First-principles data

Cs4NaBiSe in R3m by HSE -> computed smallest direct gap 0.95 eV, calculated density 4.12 g/cm³
CsCl₂F₇ in C2/m by HSE -> computed smallest direct gap 4.82 eV, calculated density 2.33 g/cm³, energy relative to the most stable decomposition products 21 meV atom⁻¹
Cs₂GeTe₃ in C2/m by r²SCAN+rVV10 -> computed smallest direct gap 1.06 eV
chalcopyrite silver gallium sulfide by HSE -> computed smallest direct gap 2.23 eV, calculated density 4.61 g/cm³, energy relative to the most stable decomposition products -90 meV atom⁻¹; vs experimental value: band gap = 2.76 eV (298 K), density = 4.72 g/cm³ (chalcopyrite, X-ray)
Ba₂BiVO₆ in R3̄ by HSE -> computed smallest direct gap 1.82 eV
Cs₂NiP₂ in Cmcm by HSE -> computed smallest direct gap 1.94 eV
L-antimony(III) oxyfluoride in Pnma by optB86b-vdW -> computed smallest direct gap 3.18 eV
Li₂GePo₃ in Cmc2₁ by HSE -> computed smallest direct gap 1.29 eV, calculated density 5.88 g/cm³, energy relative to the most stable decomposition products 89 meV atom⁻¹
Tl2Te2Se in Pnma by r²SCAN -> computed smallest direct gap 0.50 eV
Li₄SrBi₂ in P6₃/mmc by r²SCANh -> computed smallest direct gap 1.47 eV, calculated density 5.15 g/cm³
strontium orthoborate in R3̄c by HSE -> computed smallest direct gap 6.45 eV
Na₅TaO₅ in C2/c by HSE -> computed smallest direct gap 4.11 eV, computed band gap with SOC 4.12 eV